Computed values

| Crystal | Space group | Case | Functional | Distance of the As vacancy's deepest level from a band edge, by DD-RSH-CAM [eV] |
|---|---|---|---|---|
| Mg3As2 | I-42d | As vacancy | the study of a defect in DD-RSH-CAM (with r²SCAN+rVV10's lattice and size correction) | 0.66 |